First-principles data

the study of a defect (r2SCAN, against HSE06's band edges) gives the point defect Si_P in Ca3Al2P4 (space group C2/c, #15) a formation energy of the defect with the Fermi level at mid-gap, under growth conditions that favour it of 0.68 eV.
the study of a defect (r2SCAN, against HSE06's band edges) predicts that interstitial H in BiCuI4 (space group P4122) has a formation energy of the defect with the Fermi level at mid-gap, under growth conditions that favour it of 1.59 eV.
the study of a defect (r2SCAN, against HSE06's band edges) gives interstitial F in Al2SeO6 (space group P42/mnm) a formation energy of the defect with the Fermi level at mid-gap, under growth conditions that favour it of 4.85 eV and an interstitial incorporation energy of fluorine from its elemental phase, with the Fermi level at the centre of the band gap of 2.33 eV.
the study of a defect (r2SCAN, against HSE06's band edges) predicts that the point defect Cl_i in double perovskite Ca2MgWO6 has a formation energy of the defect with the Fermi level at mid-gap, under growth conditions that favour it of 5.41 eV and an interstitial incorporation energy of chlorine from its elemental phase, with the Fermi level at the centre of the band gap of 4.17 eV.
the study of a defect (r2SCAN, against HSE06's band edges) gives the point defect H_i in MgGa2O4 (space group Imma, #74) a formation energy of the defect with the Fermi level at mid-gap, under growth conditions that favour it of 0.14 eV.
the study of a defect (r2SCAN+rVV10, against HSE06's band edges) predicts that interstitial H in Ge3Ir2Te3 (space group R-3) has a formation energy of the defect with the Fermi level at mid-gap, under growth conditions that favour it of 0.98 eV.
the study of a defect (r2SCAN+rVV10, against HSE06's band edges) predicts that the point defect H_i in GaAl6Sb7 (space group P6_3, #173) has a formation energy of the defect with the Fermi level at mid-gap, under growth conditions that favour it of 1.60 eV.
the study of a defect (r2SCAN+rVV10, against HSE06's band edges) gives the point defect As_Se in Sr3CaSe4 (space group Cmmm, #65) a formation energy of the defect with the Fermi level at mid-gap, under growth conditions that favour it of 0.67 eV.
the study of a defect (r2SCAN+rVV10, against HSE06's band edges, with one trapped carrier's self-interaction removed) gives the point defect Li_Mg in Mg2Al2Te2SeS2 (space group P-3m1, #164) a formation energy of the defect with the Fermi level at mid-gap, under growth conditions that favour it of 0.81 eV.
the study of a defect (r2SCAN, against HSE06's band edges) predicts that the point defect N_O in Ag2MgHfO4 (space group P2/m, #10) has a formation energy of the defect with the Fermi level at mid-gap, under growth conditions that favour it of 4.83 eV.
the study of a defect (r2SCAN, against HSE06's band edges, with one trapped carrier's self-interaction removed) gives Rb on Sr's site in SrCa3P2I2 (space group R-3m) a formation energy of the defect with the Fermi level at mid-gap, under growth conditions that favour it of 1.94 eV.
the study of a defect (r2SCAN+rVV10, against HSE06's band edges) gives the point defect H_i in ScAlTe3 (space group Cmc2_1, #36) a formation energy of the defect with the Fermi level at mid-gap, under growth conditions that favour it of 1.46 eV.
the study of a defect (r2SCAN, against HSE06's band edges) gives the point defect In_Sn in Ba3SnS5 (space group Pnma, #62) a formation energy of the defect with the Fermi level at mid-gap, under growth conditions that favour it of -0.26 eV.
the study of a defect (r2SCAN, against HSE06's band edges) gives the point defect Vac_Sb in Ca3SbBO3 (space group P6_3/mmc, #194) a formation energy of the defect with the Fermi level at mid-gap, under growth conditions that favour it of 2.95 eV.
the study of a defect (r2SCAN, against HSE06's band edges, with one trapped carrier's self-interaction removed) predicts that the point defect Li_Mg in KMg3AsTe2 (space group P6_3/mmc, #194) has a formation energy of the defect with the Fermi level at mid-gap, under growth conditions that favour it of 0.23 eV.
the study of a defect (r2SCAN, against HSE06's band edges) predicts that interstitial H in Be4GeSi2BC3N (space group R3m) has a formation energy of the defect with the Fermi level at mid-gap, under growth conditions that favour it of 1.85 eV.
the study of a defect (r2SCAN+rVV10, against HSE06's band edges) gives the point defect H_i in ScSiTe3 (space group R-3, #148) a formation energy of the defect with the Fermi level at mid-gap, under growth conditions that favour it of 1.63 eV.
the study of a defect (r2SCAN+rVV10, against HSE06's band edges, with one trapped carrier's self-interaction removed) gives Be on Al's site in GaAl3Te6 (space group P-1) a formation energy of the defect with the Fermi level at mid-gap, under growth conditions that favour it of 0.28 eV.
the study of a defect (r2SCAN+rVV10, against HSE06's band edges) predicts that interstitial H in Zn3BeTe4 (space group R3m) has a formation energy of the defect with the Fermi level at mid-gap, under growth conditions that favour it of 1.13 eV.
the study of a defect (r2SCAN+rVV10, against HSE06's band edges) gives the point defect H_i in AgAu2TaTe4 (space group P-42c, #112) a formation energy of the defect with the Fermi level at mid-gap, under growth conditions that favour it of 1.25 eV.
the study of a defect (r2SCAN+rVV10, against HSE06's band edges) predicts that C on N's site in Ga2AlN3 (space group Cmc21) has a formation energy of the defect with the Fermi level at mid-gap, under growth conditions that favour it of 1.84 eV.
the study of a defect (r2SCAN+rVV10, against HSE06's band edges) predicts that the point defect As_Se in orthorhombic SiSe2 has a formation energy of the defect with the Fermi level at mid-gap, under growth conditions that favour it of 1.12 eV.
the study of a defect (r2SCAN+rVV10, against HSE06's band edges) predicts that interstitial H in Be5Sb2Te4 (space group I-4m2) has a formation energy of the defect with the Fermi level at mid-gap, under growth conditions that favour it of 1.87 eV.
the study of a defect (r2SCAN, against HSE06's band edges, with one trapped carrier's self-interaction removed) predicts that Na on Sr's site in Sr2SnSiN4 (space group P21) has a formation energy of the defect with the Fermi level at mid-gap, under growth conditions that favour it of 0.45 eV.
the study of a defect (r2SCAN+rVV10, against HSE06's band edges) gives the point defect P_S in Tl2CS3 (space group C2/c, #15) a formation energy of the defect with the Fermi level at mid-gap, under growth conditions that favour it of 3.64 eV.
the study of a defect (r2SCAN, against HSE06's band edges) predicts that the point defect N_O in BiRhWO6 (space group P3, #143) has a formation energy of the defect with the Fermi level at mid-gap, under growth conditions that favour it of 2.74 eV.
the study of a defect (r2SCAN+rVV10, against HSE06's band edges) predicts that the point defect H_i in chalcopyrite CuInTe2 has a formation energy of the defect with the Fermi level at mid-gap, under growth conditions that favour it of 1.98 eV.
the study of a defect (r2SCAN, against HSE06's band edges, with one trapped carrier's self-interaction removed) gives Si on V's site in tetragonal zircon BiVO4 (space group I41/amd) a formation energy of the defect with the Fermi level at mid-gap, under growth conditions that favour it of 0.36 eV.
the study of a defect (r2SCAN, against HSE06's band edges, with one trapped carrier's self-interaction removed) predicts that the point defect Be_Al in InAlS3 (space group P6_1, #169) has a formation energy of the defect with the Fermi level at mid-gap, under growth conditions that favour it of 0.61 eV.
the study of a defect (r2SCAN+rVV10, against HSE06's band edges) predicts that the point defect H_i in AsSe2 (space group P2_1/c, #14) has a formation energy of the defect with the Fermi level at mid-gap, under growth conditions that favour it of 1.21 eV.
the study of a defect (r2SCAN+rVV10, against HSE06's band edges, with one trapped carrier's self-interaction removed) predicts that Si on Al's site in AlSbO4 (space group P-421m) has a formation energy of the defect with the Fermi level at mid-gap, under growth conditions that favour it of 0.45 eV.
the study of a defect (r2SCAN+rVV10, against HSE06's band edges, with one trapped carrier's self-interaction removed) gives Na on Cd's site in Cd4ZnBe3S8 (space group C2) a formation energy of the defect with the Fermi level at mid-gap, under growth conditions that favour it of 0.19 eV.